{"compound": "interstitial H in amorphous InGaZnO4 of low density (5.24 g/cm³)", "system": "168-atom sample no. 6", "method": "HSE06 + transition-state theory with r2SCAN prefactors", "remark": "a learned potential made the glass; the activation energy is too high, to judge by measurements", "activation energy of the defect's diffusivity (charge +1, 100 to 400 °C) [eV]": 1.44, "log10 of the diffusivity's Arrhenius prefactor in cm²/s (charge +1, 100 to 400 °C)": -1.5}